crystal & space group & system & method & remark & result \\
\hline
YIn$_3$Sb$_2$S$_6$ & Cm & - & DFT (PBEsol) & - & transverse wave speed c$_T$ in a polycrystalline solid 1.858 km/s; Debye temperature (elastic) 211.3 K \\
Ga$_6$RhLa & P4/mmm & - & PET-OMAD-S (machine-learned potential) & - & formation energy from the elements -0.51 eV/atom \\
AlAg$_5$ & P4/mmm & uniaxial [100] strain of +1.5% & DFT (PBEsol) & - & lowest q = 0 optical phonon frequency ν$_{opt}$ (minus sign if imaginary) 60.72 1/cm \\
LiNaRb$_2$Se$_2$ & P$\bar{4}$m2 & - & DD-r2SCANH & - & calculated band gap 4.22 eV \\
InAuLaGe$_2$ & I$\bar{4}$m2 & - & HSE06 hybrid DFT & - & calculated band gap 0.00 eV \\
Sn$_2$Mn$_2$Ba & I4/mmm & +2.25% shear deformation between [100] and [001] & r2SCAN meta-GGA & - & lowest q = 0 optical phonon frequency ν$_{opt}$ (minus sign if imaginary) 41.10 1/cm \\
Mg$_2$B & P$\bar{3}$m1 & - & r2SCAN+SOC & - & volume 15.8 Å³/atom \\
Al$_3$Ir$_2$Rh & P4/mmm & - & vdW-DF-C09 & - & formation energy from the elements -0.98 eV/atom \\
Hf6NiGe2 & P-62m & - & optB86b-vdW & - & average DOS within approximately ±0.2 eV of the Fermi level 0.934 states/eV per atom \\
Zr$_2$HfC$_2$ & R$\bar{3}$m & - & DFT (PBEsol) & without LO-TO splitting & highest-frequency Γ mode without LO–TO splitting 599 1/cm \\
HfTiNbSn & P4mm & - & PET-OMat-S (machine-learned potential) & without LO-TO splitting & highest-frequency Γ mode without LO–TO splitting 243 1/cm \\
Mo$_5$V$_3$ & P4/mmm & (001) plane strained biaxially by -1.5% & SG4 & - & volume 14.1 Å³/atom \\